First-principles data

Task: estimate the one-shot HSE06 on r²SCAN+rVV10 orbitals and geometries result for an unsupported (001) thin film of β-phase (C2/m) Ga$_2$O$_3$ with a thickness of 6 cation layers (planes indexed in a 12.2 × 3.0 × 5.8 Å lattice, (2×1) surface mesh, loading of 2 H$_2$O/37 Å² on each face) (remark: the same calculation in r2SCAN+rVV10 missed its lab check).
Answer: surface energy γ (mean of both faces, relative to the crystal and free H2O at 0 K) -0.2 J/m^2 and ΔE per adsorbed H$_2$O with respect to the clean film (negative when adsorption is favored) -1.891 eV

Q: What does optB88-vdW//rev-vdW-DF2 give for the (101) surface of Rh2Si (space group Pnma) (outer planes as cut: Rh/Si/Rh/Rh at depths of 0.0/0.2/0.6/1.4 Å, axes: 5.5 × 3.9 × 7.4 Å) (remark: not checked against measurements)?
A: The surface energy γ is 2.3 J/m^2.

Task: estimate the optB88-vdW//rev-vdW-DF2 result for a NbSi$_2$(10$\bar{1}$1) slab (space group P6$_4$22, No. 181) (outer planes as cut: Si/NbSi/Nb/NbSi at depths of 0.0/0.5/1.1/1.7 Å) (remark: not checked against measurements).
Answer: surface energy γ (at mid-range chemical potentials) 2.1 J/m^2

Task: estimate the r²SCAN+rVV10 result for a freestanding ZrO$_2$ membrane with (210) faces and 8 cation layers, derived from the antipolar orthorhombic Pbca polymorph (indices based on a 10.1 × 5.3 × 5.1 Å unit cell, bare surfaces) (remark: not checked against measurements).
Answer: surface energy γ (mean of both faces) 1.9 J/m^2, relative energy with the bulk monoclinic (P21/c) phase set to zero 561.8 meV per cation, parent bulk phase energy with the monoclinic (P21/c) bulk set to zero 21.0 meV per cation and vacuum-level difference ΔE$_{vac}$ between the two sides (absolute value) 0.00 eV

Task: estimate the PBEsol on r²SCAN+rVV10 geometries result for a free-standing rock-salt (Fm-3m) MgO(100) slab with 6 cation layers (nothing adsorbed on either face) (remark: not checked against measurements).
Answer: surface energy γ (mean of both faces) 1.0 J/m^2, energy relative to the bulk rock salt (Fm-3m) phase 182.2 meV per cation and vacuum-level difference ΔE$_{vac}$ between the two sides (absolute value) 0.01 eV

Q: What does PBEsol on r²SCAN+rVV10 geometries give for a free-standing θ-Al$_2$O$_3$(001) slab (C2/m) with 4 cation layers (indices based on a 11.8 × 2.9 × 5.6 Å unit cell, bare surfaces) (remark: not checked against measurements; it may have no barrier to the lower form; only metastable)?
A: The surface energy γ (mean of both faces) is 2.3 J/m^2, the energy relative to the bulk α (corundum, R-3c) phase is 706.1 meV per cation and the vacuum-level difference ΔE$_{vac}$ between the two sides (absolute value) is 0.00 eV.

Q: What does r²SCAN+rVV10 give for a free-standing (110) film of 11 cation layers cut from zinc blende (F-43m) ZnO (indexed on a 4.5 × 4.5 × 4.5 Å cell, bare) (remark: not checked against measurements)?
A: The surface energy γ (mean of both faces) is 1.3 J/m^2, the relative energy (bulk P63mc wurtzite taken as zero) is 239.2 meV per cation, the energy of the crystal that it was cut from relative to the bulk wurtzite (P63mc) phase is 17.1 meV per cation and the vacuum-level difference ΔE$_{vac}$ between the two sides (absolute value) is 0.01 eV.

Task: estimate the optB88-vdW//rev-vdW-DF2 result for a Pd$_2$Si(10$\bar{1}$0) slab (space group P$\bar{6}$2m, No. 189) (outer planes as cut: Pd/Pd/Si/Pd at depths of 0.0/1.2/1.5/1.9 Å) (remark: not checked against measurements).
Answer: surface energy γ (at mid-range chemical potentials) 1.8 J/m^2

Task: estimate the LDA on r²SCAN+rVV10 geometries result for a free-standing rock-salt (Fm-3m) AlN(100) slab with 9 cation layers (nothing adsorbed on either face) (remark: not checked against measurements).
Answer: surface energy γ (mean of both faces) 1.7 J/m^2, relative energy (bulk P63mc wurtzite taken as zero) 380.6 meV per cation, energy of the crystal that it was cut from relative to the bulk wurtzite (P63mc) phase 188.1 meV per cation and vacuum-level difference ΔE$_{vac}$ between the two sides (absolute value) 0.00 eV

In experiments on the (100) surface of Cu (Fm-3m), the surface energy is 1.7 J/m² (single crystal, (100) face, 300 K).
Q: What does RPBE on rescaled PBEsol geometries give for a Cu(100) slab (space group Fm$\bar{3}$m, No. 225) (non-reconstructed) (remark: not checked against measurements)?
A: The surface energy γ is 1.2 J/m^2.

Task: estimate the PBEsol on r²SCAN+rVV10 geometries result for a free-standing (110) film of 3 cation layers cut from zinc blende (F-43m) GaN (indices based on a 4.5 × 4.5 × 4.5 Å unit cell, bare surfaces) (remark: not checked against measurements).
Answer: surface energy γ (mean of both faces) 2.0 J/m^2, relative energy (bulk P63mc wurtzite taken as zero) 1211.0 meV per cation, energy of the crystal that it was cut from relative to the bulk wurtzite (P63mc) phase 11.9 meV per cation and vacuum-level difference ΔE$_{vac}$ between the two sides (absolute value) 0.00 eV

Q: What does r²SCAN+rVV10//rev-vdW-DF2 give for a Mo$_5$Si$_3$(101) slab (space group I4/mcm, No. 140) (outer planes as cut: Mo/Si/Mo/MoSi at depths of 0.0/0.4/0.6/0.8 Å, axes: 9.7 × 9.7 × 4.9 Å) (remark: not checked against measurements)?
A: The surface energy γ is 2.8 J/m^2.

Q: What does LDA on r²SCAN+rVV10 geometries give for a vacuum-separated HfO$_2$ (110) slab containing 5 cation planes and constructed from the cubic structure (space group Fm-3m) (unpassivated, symmetry enforced) (remark: not checked against measurements; keeps its phase only while its symmetry is held)?
A: The surface energy γ (mean of both faces) is 1.8 J/m^2, the relative energy with the bulk monoclinic (P21/c) phase set to zero is 993.7 meV per cation and the vacuum-level difference ΔE$_{vac}$ between the two sides (absolute value) is 0.00 eV.

Task: estimate the GGA-PBEsol result for the (112) surface of NiSi2 (fluorite structure, unreconstructed, terrace ending in a whole Si-Ni-Si layer, vicinal to (111), lowest-energy edge termination in PBEsol at midway chemical potentials, whose least coordinated atom is Si with 5 neighbours, stoichiometric) (remark: not checked against measurements).
Answer: surface energy γ 1.5 J/m^2

Q: What does optB88-vdW//rev-vdW-DF2 give for an Al$_3$Ti(001) slab (space group I4/mmm, No. 139) (outer planes as cut: Al2/AlTi/Al2/AlTi at depths of 0.0/2.2/4.3/6.5 Å, axes: 3.8 × 3.8 × 8.6 Å) (remark: not checked against measurements)?
A: The surface energy γ (at mid-range chemical potentials) is 1.4 J/m^2.

Task: estimate the LDA on r²SCAN+rVV10 geometries result for an unsupported 6-cation-layer slab model of the brookite TiO$_2$ (001) surface (orientation given for a 9.2 × 5.4 × 5.1 Å bulk cell, each surface carrying 2 adsorbed HCl per 50 Å²) (remark: not checked against measurements).
Answer: surface energy γ (mean of both faces, relative to the crystal and free HCl at 0 K) 0.4 J/m^2 and ΔE per adsorbed HCl with respect to the clean film (negative when adsorption is favored) -1.501 eV

Q: What does rev-vdW-DF2 give for a TiSi$_2$(011) slab (space group Fddd, No. 70) (outer planes as cut: Si2/Ti2/Si2/Si2 at depths of 0.0/1.0/1.9/3.0 Å, axes: 4.8 × 8.3 × 8.5 Å) (remark: not checked against measurements)?
A: The surface energy γ is 2.1 J/m^2.

Task: estimate the PBEsol on r²SCAN+rVV10 geometries result for an unsupported 8-cation-layer (001) slab cleaved from ferroelectric o-Hf$_{0.5}$Zr$_{0.5}$O$_2$ (Pca21) (polar axis: c, ordering: alternate Hf/Zr planes, supercell: 1×2, O²⁻ transferred from negative to positive face: 1 per 53 Å²) (remark: not checked against measurements).
Answer: surface energy γ (mean of both faces) 1.9 J/m^2, relative energy with the bulk monoclinic (P21/c) phase set to zero 439.5 meV per cation, parent bulk phase energy with the monoclinic (P21/c) bulk set to zero 55.8 meV per cation and ΔE$_{vac}$ (P+ surface minus P− surface) -0.41 eV

Q: What does one-shot HSE06 on r²SCAN+rVV10 orbitals and geometries give for a free-standing (100) film of 4 cation layers cut from α-PbO2-type (Pbcn) SnO2 (indexed on a 4.7 × 5.7 × 5.2 Å cell, bare) (remark: not checked against measurements)?
A: The surface energy γ (mean of both faces) is 1.8 J/m^2, the excess energy over the rutile-type (P42/mnm) bulk crystal is 900.0 meV per cation and the E$_{bulk}$(parent crystal) − E$_{bulk}$(rutile, P42/mnm) is 59.5 meV per cation.

When Ti (Im-3m) is measured, the mean surface energy is 1.7 J/m² (high temperature, near melting point).
Q: What does RPBE on rescaled PBEsol geometries give for a Ti(01$\bar{1}$4) slab (space group P6$_3$/mmc, No. 194) (stepped surface with (0001) terraces, unreconstructed) (remark: not checked against measurements)?
A: The surface energy γ is 1.9 J/m^2.

Q: What does LDA on rescaled PBEsol geometries give for a RuAl(401) slab (space group Pm$\bar{3}$m, No. 221) (unreconstructed, vicinal to Al-ended (100), second lowest-energy edge termination in PBEsol at midway chemical potentials, whose least coordinated atom is Al with 8 neighbours, with 0.5 fewer Al atoms per period than the crystal and its terraces would have) (remark: not checked against measurements)?
A: The surface energy γ (chemical potentials midway between the pure elements' limits) is 1.9 J/m^2.

Task: estimate the rev-vdW-DF2 result for a PtSi(011) slab (space group Pnma, No. 62) (outer planes as cut: Pt2/Pt2/Si2/Si2 at depths of 0.0/0.4/1.2/2.2 Å, axes: 5.7 × 3.6 × 6.0 Å) (remark: not checked against measurements).
Answer: surface energy γ (at mid-range chemical potentials) 1.9 J/m^2, surface energy γ (Si-poor limit) 1.6 J/m^2 and surface energy γ (Si-rich limit) 2.1 J/m^2

Q: What does rev-vdW-DF2 give for a RhAl(210) slab (space group Pm$\bar{3}$m, No. 221) (outer planes as cut: Al/Rh/Al/Rh at depths of 0.0/0.7/1.3/2.0 Å) (remark: not checked against measurements)?
A: The surface energy γ (at mid-range chemical potentials) is 2.2 J/m^2, the surface energy γ (Al-poor limit) is 2.5 J/m^2 and the surface energy γ (Al-rich limit) is 1.8 J/m^2.

Q: What does LDA on rescaled PBEsol geometries give for the (6 $\bar{1}$ 1) facet of NiAl (space group Pm$\bar{3}$m, No. 221) (unreconstructed, vicinal to Al-ended (100), third lowest-energy edge termination in PBEsol at midway chemical potentials, whose least coordinated atom is Al with 4 neighbours, with 1 more Al atom per period than the crystal and its terraces would have) (remark: not checked against measurements)?
A: The surface energy γ (chemical potentials midway between the pure elements' limits) is 2.6 J/m^2.